DFT results

We ran r2SCAN shifted to the HSE06 gap on F₈HgNa₂Tl (P-1) and found that its refractive index in the long-wavelength limit is 1.72, its high-frequency dielectric constant ε∞ is 2.97, its refractive index n (λ = 589 nm) is 1.86, its long-wavelength Δn is 0.320, its birefringence at 589 nm is 0.484 and its direct optical absorption onset E_onset at 1 μm⁻¹ is 2.27 eV.
When C₁₅H₁₂BrNO₂S (P-1) is calculated with r2SCAN+rVV10 shifted to the HSE06 gap, the refractive index in the long-wavelength limit is 1.92, the high-frequency dielectric constant ε∞ is 3.68, the refractive index n (λ = 589 nm) is 2.06, the long-wavelength Δn is 0.659, the birefringence at 589 nm is 0.924 and the direct optical absorption onset E_onset at 1 μm⁻¹ is 2.97 eV.
We ran r2SCAN shifted to the HSE06 gap on Ag2Mo2O7 (C2/m) and found that its refractive index in the long-wavelength limit is 2.16, its high-frequency dielectric constant ε∞ is 4.66, its refractive index n (λ = 589 nm) is 2.27, its long-wavelength Δn is 0.236, its birefringence at 589 nm is 0.282 and its Abbe number Vd is 12.
When C9H14N2O2S (P-1) is calculated with r2SCAN+rVV10 shifted to the HSE06 gap, the refractive index in the long-wavelength limit is 1.77, the high-frequency dielectric constant ε∞ is 3.12, the refractive index n (λ = 589 nm) is 1.83, the long-wavelength Δn is 0.401, the birefringence at 589 nm is 0.503 and the Abbe number Vd is 15.
We ran r2SCAN+U+rVV10 shifted to the HSE06 gap on Na2MnNpCl8 (P2/m) and found that its refractive index in the long-wavelength limit is 1.77, its high-frequency dielectric constant ε∞ is 3.13, its refractive index n (λ = 589 nm) is 1.82, its long-wavelength Δn is 0.060, its birefringence at 589 nm is 0.078 and its direct optical absorption onset E_onset at 1 μm⁻¹ is 2.72 eV.
When AgCuF₄ (I4/mcm) is calculated with r2SCAN shifted to the HSE06 gap, the refractive index in the long-wavelength limit is 2.79, the high-frequency dielectric constant ε∞ is 7.79, the refractive index n (λ = 589 nm) is 3.23, the long-wavelength Δn is 0.563, the birefringence at 589 nm is 0.220 and the direct optical absorption onset E_onset at 1 μm⁻¹ is 1.27 eV.
When CsCmNb₂O₇ (Pmc2₁) is calculated with r2SCAN shifted to the HSE06 gap, the refractive index in the long-wavelength limit is 2.04, the high-frequency dielectric constant ε∞ is 4.15, the refractive index n (λ = 589 nm) is 2.08, the long-wavelength Δn is 0.054, the birefringence at 589 nm is 0.050 and the Abbe number Vd is 33.
We ran r2SCAN+U+rVV10 shifted to the HSE06 gap on Cl₆KUV (P-31c) and found that its refractive index in the long-wavelength limit is 1.70, its high-frequency dielectric constant ε∞ is 2.90, its refractive index n (λ = 589 nm) is 1.74, its long-wavelength Δn is 0.045, its birefringence at 589 nm is 0.056 and its Abbe number Vd is 25.